Simulation summary

Task: estimate the DFT-r2SCAN result for the (010) surface plane of AlTaO4 (aluminum tantalate) (space group C2/m) (AlTaO4-terminated, with AlTaO4 beneath, from the bulk band edges).
Answer: ionization potential 7.31 eV

Q: What does DFT-HSE06 give for Ni3Sb4O6F6(100) surface (space group I-43m) (terminated by a half layer of O2F2, with 2 Sb beneath, from the bulk band edges)?
A: The ionization potential is 7.68 eV.

Q: What does DFT-HSE06 give for the (110) surface plane of SrCo(AsO4)(OH) (space group P212121) (O-terminated, with O, Sr and AsO2 beneath, from the bulk band edges)?
A: The ionization potential is 6.93 eV.

Task: estimate the r²SCAN+U result for Sr2FeTaO6(010) surface (space group P21/c) (terminated by 2 O, with Sr2FeTaO2 beneath, from the bulk band edges).
Answer: ionization potential 6.54 eV

Experimentally, CdTe (F-43m) has an ionisation energy of 5.7 eV.
Q: What does r²SCAN+rVV10 give for wurtzite cadmium telluride(11-20) surface (space group P63mc) (CdTe-terminated, with CdTe beneath, from the bulk band edges)?
A: The ionization potential is 5.46 eV.

Q: What does DFT-HSE06 give for YCuO3(110) surface (space group Pnma) (terminated by a half layer of O, with a half layer of O and Y beneath, from the bulk band edges)?
A: The ionization potential is 7.79 eV.

Task: estimate the r²SCAN+U result for CaVO3(110) surface (space group P-1) (O-terminated, with O and Ca beneath, from the bulk band edges).
Answer: ionization potential 4.05 eV

Q: What does DFT-HSE06 give for C8H10BaN2O7(110) surface (space group C2/c) (H-terminated, with BaHO beneath, from the bulk band edges)?
A: The ionization potential is 6.35 eV.

Task: estimate the DFT-HSE06 result for Sr2InOsO6(010) surface (space group P21/c) (O-terminated, with O beneath, from the bulk band edges).
Answer: ionization potential 5.84 eV

Q: What does DFT-r2SCAN give for BaGa2B2O7(100) surface (space group Cmcm) (terminated by a half layer of BaO, with B beneath, from the bulk band edges)?
A: The ionization potential is 6.05 eV.

Q: What does DFT-r2SCAN give for the (110) surface of MgZn7Se8 (space group F-43m) (ending in MgZn3Se4 over Zn4Se4, from the bulk band edges)?
A: The ionization potential is 5.96 eV.

Q: What does DFT-HSE06 give for tetragonal lanthanum oxyfluoride(100) surface (LaOF-terminated, with LaOF beneath, from the bulk band edges)?
A: The ionization potential is 5.68 eV.

Task: estimate the r²SCAN+rVV10 result for the (100) surface of K2OsCOBr5 (space group Pnma) (ending in O over Br, C and OsBr2, from the bulk band edges).
Answer: ionization potential 6.45 eV

Task: estimate the r²SCAN+rVV10 result for Cd2SnAs4(101) surface (space group Pnma) (Cd2As-terminated, with As beneath, from the bulk band edges).
Answer: ionization potential 4.57 eV

Task: estimate the DFT-HSE06 result for the (010) surface of MnFeV4O12 (space group C2) (ending in 2 O over FeV2, from the bulk band edges).
Answer: ionization potential 7.16 eV

Q: What does DFT-r2SCAN give for CsNb(PO4)2(001) surface (space group C2/m) (terminated by a half layer of Cs, with O beneath, from the bulk band edges)?
A: The ionization potential is 5.82 eV.

Q: What does DFT-r2SCAN give for the (100) surface plane of ZnCN2 (zinc cyanamide) (space group I-42d) (Zn-terminated, with CN2 beneath, from the bulk band edges)?
A: The ionization potential is 6.19 eV.

Q: What does r²SCAN+U give for the (110) surface plane of Ni2TiO4 (nickel orthotitanate) (space group Fd-3m) (terminated by a half layer of NiO2, with NiTiO2 beneath, from the bulk band edges)?
A: The ionization potential is 5.88 eV.

Task: estimate the r²SCAN+rVV10 result for BaSr5Te6(10-1) surface (space group C2/m) (BaSr5Te6-terminated, with BaSr5Te6 beneath, from the bulk band edges).
Answer: ionization potential 4.65 eV

Q: What does r²SCAN+rVV10 give for LiClO4·3H2O(10-10) surface (space group P63mc) (terminated by a half layer of Li, with 2 H beneath, from the bulk band edges)?
A: The ionization potential is 7.88 eV.

Q: What does DFT-HSE06 give for rutile manganese(II) fluoride(100) surface (F-terminated, with Mn beneath, from the bulk band edges)?
A: The ionization potential is 7.81 eV.

Task: estimate the DFT-HSE06 result for the (10-11) surface plane of Al2(HPO3)3 (aluminum phosphite) (space group P63/m) (H-terminated, with O and AlPO beneath, from the bulk band edges).
Answer: ionization potential 8.79 eV

Q: What does DFT-HSE06 give for the (110) surface plane of BaMgF4 (barium magnesium fluoride) (space group Cmc21) (F-terminated, with Ba beneath, from the bulk band edges)?
A: The ionization potential is 8.52 eV.

Q: What does DFT-r2SCAN give for Cu2NiMn3O8(01-12) surface (space group R-3m) (Cu-terminated, with Mn2O4 beneath, from the bulk band edges)?
A: The ionization potential is 4.88 eV.

Q: What does DFT-r2SCAN give for α-strontium pyrovanadate(001) surface (O-terminated, with O and SrO2 beneath, from the bulk band edges)?
A: The ionization potential is 6.95 eV.

Task: estimate the DFT-HSE06 result for KBaFeO3(001) surface (space group Cmce) (O-terminated, with Ba beneath, from the bulk band edges).
Answer: ionization potential 5.06 eV

Q: What does r²SCAN+rVV10 give for the (100) surface of KInTe2 (space group I4/mcm) (ending in Te over KIn, from the bulk band edges)?
A: The ionization potential is 5.59 eV.

Q: What does DFT-r2SCAN give for ordered Ga0.5Al0.5P(11-20) surface (space group R3m) (GaAlP2-terminated, with GaAlP2 beneath, from the bulk band edges)?
A: The ionization potential is 5.73 eV.

Task: estimate the r²SCAN+rVV10 result for the (100) surface of Ba2SnTe2S2 (space group P21/m) (ending in Te over Te and Sn, from the bulk band edges).
Answer: ionization potential 5.19 eV

Q: What does DFT-HSE06 give for the (100) surface plane of BaTe3 (barium tritelluride) (space group P-421m) (Te-terminated, with BaTe beneath, from the bulk band edges)?
A: The ionization potential is 5.67 eV.

Task: estimate the r²SCAN+rVV10 result for Y2MgSe4 spinel(110) surface (terminated by a half layer of YSe2, with YMgSe2 beneath, from the bulk band edges).
Answer: ionization potential 6.21 eV

Q: What does DFT-r2SCAN give for the (0001) surface of Sc6MoO12 (space group R-3) (ending in 3 O over 3 O and 3 Sc, from the bulk band edges)?
A: The ionization potential is 7.00 eV.